amorphous In-Ga-O with In:Ga = 2:1, O atom (bonded to 2 In and 1 Ga; 2.66 Å from the defect) at an O vacancy holding two H (charge +2; as one H on metal and a hydroxyl; the missing O was bonded to 2 In and 2 Ga; nearest metals Ga at 1.9 Å, In at 2.2 Å, In at 2.3 Å, Ga at 3.3 Å and Ga at 3.5 Å)
functional: DFT-r2SCAN
remark: such values missed their lab check; a learned potential made the glass
quadrupole coupling C_Q of ¹⁷O: 5.45 MHz
field-gradient asymmetry η: 0.10

a bilayer of GaSe-type GaInS2 (S-Ga-In-S from the bottom) on SnSe2 sliding from AbC AbbA to AbC BccB stacking, sites lettered from the bottom, anions in capitals, strained to a common lattice
functional: DFT (LDA)
remark: not checked against measurements
lattice constant: 3.712 Å
change in the electrostatic potential step (vacuum above minus below): 18.5 mV
switchable 2D polarization (half the magnitude of the change in the vertical dipole per area): 0.082 pC/m
sliding barrier (out of AbC AbbA stacking): 21.53 meV per unit cell
sliding barrier per area (out of AbC AbbA stacking): 1.804 meV/Å²
sliding barrier (out of AbC BccB stacking): 14.83 meV per unit cell

Rh(CH2CHCH2)(CO)2(g) + 3 NH3(g) -> Rh(s) + 3 HCN(g) + 2 CO(g) + 11/2 H2(g)
functional: ωB97M-V with measured sublimation enthalpies
remark: this method missed its lab check
reaction enthalpy at 298 K: 5.31 eV

initially bare anatase TiO2(001), after adsorbing 5.5 HCl per nm², removal of one surface atom as TiCl4(g), 1.28 nm² cell
functional: RPBE//r2SCAN+rVV10
remark: not checked against measurements; a rebuilt layer, which a real surface needn't reach; an upper bound; the starting surface has a lower form
removal energy (at the easiest site found, with any ligands taken from the surface): 0.67 eV

amorphous Ga-Zn-O with Ga:Zn = 5:1, Zn atom (with a share of the trapped electrons; neighbours O at 1.93, 2.03 and 2.07 Å; nearest metal Ga at 2.48 Å; 1.55 Å from the defect) at an O vacancy holding one H (charge -1; as H on metal; the missing O was bonded to 2 Ga and 2 Zn; nearest metals Zn at 1.6 Å, Ga at 1.8 Å, Ga at 2.1 Å, Zn at 2.2 Å and Ga at 3.2 Å)
functional: DFT-r2SCAN
remark: not checked against measurements; a learned potential made the glass; metals trap two of the electrons; without the cell's charged background, about 0.2 eV higher per unit of positive charge; with the core hole its sign may differ
initial-state Zn 1s binding-energy shift (relative to its element's mean in the defect-free film): 0.29 eV
initial-state Zn 1s binding-energy shift (relative to the same atom without the defect): 0.60 eV

amorphous Ga2O3, O atom (bonded to 3 Ga; 3.63 Å from the defect) at an O vacancy with one H 2.5 Å away (charge -1; as H on metal; the missing O was bonded to 3 Ga; the metals nearest to the vacant site are Ga at 1.1 Å, Ga at 1.6 Å, Ga at 2.5 Å, Ga at 3.1 Å and Ga at 3.4 Å)
functional: LAK on r2SCAN geometries
remark: such values missed their lab check; a learned potential made the glass; metals trap two of the electrons
quadrupole coupling C_Q of ¹⁷O: 4.06 MHz

amorphous indium gallium zinc oxide with an atomic ratio of In:Ga:Zn = 3:1:2, O atom (bonded to 3 In and 1 Zn; 3.09 Å from the defect) at interstitial H (charge +1; as a hydroxyl; nearest metals In at 2.4 Å, In at 2.4 Å, Ga at 2.4 Å, Zn at 2.6 Å and Zn at 3.2 Å)
functional: DFT-r2SCAN
remark: not checked against measurements; a learned potential made the glass; without the cell's charged background, about 0.2 eV higher per unit of positive charge; with the core hole its sign may differ
initial-state O 1s binding-energy shift (relative to its element's mean in the defect-free film): 0.17 eV
initial-state O 1s binding-energy shift (relative to the same atom without the defect): 0.20 eV

SiO2(101) surface in the α-cristobalite phase with a silanol number of 4.9 OH/nm² (single silanols), etch step (*O)SiF3 + ClF3(g) → *OClF2 + SiF4(g) (ClF3 breaking the last Si-O back bond; once the site has reacted with 2 HF), 1.63 nm² cell
functional: r2SCAN+rVV10
zero-point correction to the adsorption energy before reaction: 0.03 eV
zero-point correction to the reaction energy (from the separated reactants to the separated products): 0.00 eV

Cu2O (Pn-3m), Cl on O's site next to Na on Cu's site, in its lowest form at each charge
functional: HSEsol
remark: not checked against measurements
lowest principal value of the elastic dipole (positive if it expands the crystal) (charge +1, Fermi level at the valence band top): 20.1 eV
middle principal value of the elastic dipole (positive if it expands the crystal) (charge +1, Fermi level at the valence band top): 20.2 eV
highest principal value of the elastic dipole (positive if it expands the crystal) (charge +1, Fermi level at the valence band top): 21.9 eV

zinc-blende GaP (F-43m), N on P's site next to Si on Ga's site, in its lowest form at each charge
functional: DFT-r2SCAN
remark: not checked against measurements
relaxation volume (charge 0): -23.2 Å³
slope of the formation energy with tensile biaxial strain in the (001) plane (charge 0): 146 meV/%
slope of the formation energy with tensile strain under uniaxial stress along [110] (charge 0, minimum over orientations): 71 meV/%
slope of the formation energy with tensile strain under uniaxial stress along [110] (charge 0, maximum over orientations): 72 meV/%

Si2Cl6* → 2 SiCl3* on Si-terminated NbSi2(10-12) with 13.7 nm⁻² of preadsorbed Si, 1.53 nm² cell
functional: harmonic transition-state theory on RPBE//rev-vdW-DF2
remark: the layer has a lower arrangement that the search missed; DFT didn't follow the whole path; may be too fast, as any rise to the separated fragments isn't counted
log10 of the reaction probability per collision from the gas (300 °C): -16.5

OH/H-terminated Ge(100)-(2×1) (one of each per dimer, all OH on the same side of the dimer row), Si atom (in Cl3Si; bonded to 3 Cl, and to O of the surface) of the adsorbed product of the step O-H* + SiCl4 → O-SiCl3* + HCl, coverage 0.78 per nm²
functional: r2SCAN ΔSCF on r2SCAN+rVV10 geometries
remark: its lab check passed, but had no case like this; the product may have lower forms
core-level Si 2p3/2 binding energy (from the vacuum level of the adsorbate-free surface, calibrated to one measured line): 108.14 eV

slab model of the orthorhombic Pca21 HfO2 (010) surface (free-standing, 6 cation layers), polar axis c, with 3 H2O taken up on each face per 26 Å² cell
functional: r2SCAN+rVV10
remark: this method missed its lab check; the bare film is only metastable
energy change from the bare film (per H2O taken up, negative if favorable): -1.578 eV

CH3C(CH2)NCCH3* → CH3CNC(CH2)CH2* + H* step on the (101) face of Al/Cu-terminated θ-CuAl2
functional: r2SCAN+rVV10//rev-vdW-DF2
remark: the same calculation in rev-vdW-DF2 missed its lab check
activation barrier from the adsorbed reactant: 1.04 eV

supported Co6 cluster on the bare (10-10) facet of ZnO in the wurtzite (B4) structure, unreacted with the surface
functional: rev-vdW-DF2
remark: the same calculation in r2SCAN+rVV10 missed its lab check; a larger cell may hold a lower, longer shape; rests on an intact structure that is metastable against reacting with the surface; the flat form isn't level
energy of the heaped or upright form less the flat-lying form: 0.03 eV

α-GaN, defect pair of Li incorporated on the Ga sublattice and Sn incorporated on the Ga sublattice, charge 0, spin 1/2, about C1 symmetry, nucleus: Ga with 4 N at 1.92 to 1.95 Å, 1.94 Å from the atom with the most spin
functional: DD-PBE0 on HSE06 geometries
remark: the isotropic part lacks core polarization
isotropic ⁶⁹Ga hyperfine coupling a: -98.1 MHz
axial ⁶⁹Ga hyperfine coupling b (A∥ = a + 2b): -0.97 MHz

unpassivated InP(110) surface, etch step *In + *PH2 + HF(g) → *In-F + PH3(g) (HF turning PH2 into PH3; once the site has reacted with 2 HF), 1.47 nm² cell
functional: HSE06-D3(BJ)//r2SCAN+rVV10
remark: not checked against measurements; a higher saddle may lie on the way; the saddle covers only a later part of the step
activation barrier (from the adsorbed state): 0.61 eV
transition-state energy (relative to the separated reactants): -0.03 eV

gaseous Al(EtCp)Me2, name: (ethylcyclopentadienyl)dimethylaluminium
functional: G0W0@ωB97X-D3(BJ)//ωB97X-D3(BJ)
binding energy of occupied level 1 (counted from the highest, with levels of like energy grouped): 8.1 eV

SiH2I2 on Si-terminated CoSi2(111) with 3.6 preadsorbed CO per nm², 1.12 nm² cell
functional: rev-vdW-DF2
longest I-Si bond length within the adsorbate: 2.46 Å
Si-H bond length within the adsorbate: 1.49 Å

As2Se3 (C2/m), B incorporated on the Se sublattice, on the 4i site with 3 As neighbours at a mean 2.64 Å
functional: r2SCAN+rVV10 with HSE06 band edges
remark: a lower state may be missing; this method missed its lab check on levels
zero phonon line (hole capture at charge +2): 0.76 eV
relaxation energy (hole capture at charge +2): 0.55 eV
classical barrier to nonradiative capture (hole capture at charge +2): 0.02 eV

polar orthorhombic HfO2 (space group 29) with a cation-site Ce fraction of 6.25%, (001) film at +3% biaxial strain, one quasi-random Hf30Ce2O64 cell, uniform polarization reversal with oxygen crossing the cation planes, through Pbcm
functional: r2SCAN+rVV10
volume per cation site (at the transition state): 33.66 Å³
theoretical band gap (at the transition state): 1.77 eV

vacant O site near the interface of orthorhombic-phase HfO2(100) on amorphous SiO2, 0.6 Å into the amorphous SiO2 from interface 1, at a site bonded to 1 Hf + 1 Si
functional: HISS
remark: one site in one model; the same calculation in HSE06 missed its lab check
transition level above valence band of orthorhombic HfO2 (+2/0): 4.15 eV

gas-phase dissociative ionization e⁻ + Mg(NHMe)(NEtMe) → Mg(NEtMe) + NHMe⁺ (rearranged) + 2 e⁻
functional: PBE0-D3(BJ)//ωB97X-D3(BJ)
remark: not checked against measurements
thermochemical threshold energy at 0 K: 9.06 eV

HfO4Zr (Pc), defect pair of W incorporated on the Hf sublattice and H in an interstitial position, polar orthorhombic phase, Hf and Zr in alternate (001) planes, charge -1, spin 1, about C1 symmetry, nucleus: O with 1 W at 2.14 Å, 2 Zr at 2.14 to 2.23 Å and 1 Hf at 2.28 Å, 2.14 Å from the atom with the most spin
functional: DFT-HSE06
principal ¹⁷O hyperfine value (smallest in size): 0.17 MHz
principal ¹⁷O hyperfine value (middle in size): -6.88 MHz
principal ¹⁷O hyperfine value (largest in size): -10.8 MHz
core-polarization part of the isotropic ¹⁷O hyperfine coupling: 2.90 MHz